crystal, symmetry, case, theory, density of states at the Fermi energy [states/eV per atom]
MgPb, R-3m, "(11-20) surface, 8.9 Å film", PBE, 0.545